DFT results

We ran PBE on CsTeO<sub>4</sub> (space group I4<sub>1</sub>/amd) and found that its average DOS within approximately ±0.4 eV of the Fermi level is 0.818 states/eV per atom.

When NbNiSi (space group F-43m) is calculated with r²SCAN (remark: doubtful), the average DOS within approximately ±0.4 eV of the Fermi level is 0.791 states/eV per atom.

We ran PBEsol on a Nb-on-Ti substitution (Nb<sub>Ti</sub>) in TiMoN<sub>2</sub> (space group P-6m2) (25% Nb) and found that its average DOS within approximately ±0.4 eV of the Fermi level is 0.272 states/eV per atom.

We ran MS2 on Cu<sub>3</sub>Zn<sub>2</sub>Pd (space group P-3m1) and found that its average DOS within approximately ±0.4 eV of the Fermi level is 0.310 states/eV per atom.

When a N-on-C substitution (N<sub>C</sub>) (next to 3 Si and 1 Ta) in TaSiC<sub>2</sub> (space group P6<sub>3</sub>mc) (25% N) is calculated with r²SCAN, the average DOS within approximately ±0.4 eV of the Fermi level is 0.478 states/eV per atom.

When P substituting for As in Ga4As3N (space group P-43m) (1 in 12) is calculated with PBEsol (remark: doubtful), the average DOS within approximately ±0.4 eV of the Fermi level is 0.099 states/eV per atom.

When ordered Zr<sub>0.5</sub>Ti<sub>0.5</sub>GeSi (space group C2) is calculated with revPBE, the average DOS within approximately ±0.4 eV of the Fermi level is 0.345 states/eV per atom.

When AgZn2 (space group P63/mmc) is calculated with PBEsol+SOC (remark: doubtful: the k-mesh, or the interpolation on it, may be too coarse), the average DOS within approximately ±0.4 eV of the Fermi level is 0.206 states/eV per atom.